Computed values

At the scalar-relativistic Hartree-Fock level, a two-atom system of uncharged Be and Ag in free space (lowest electronic state found, relative to the separated-atom limit) (remark: not checked against measurements) shows an interaction energy at a separation of 0.9 Å of 55.40 eV, an interaction energy at a separation of 1 Å of 34.34 eV, an interaction energy at a separation of 1.1 Å of 21.83 eV, an interaction energy at a separation of 1.2 Å of 14.19 eV, an interaction energy at a separation of 1.3 Å of 9.354 eV and an interaction energy at a separation of 1.4 Å of 6.193 eV.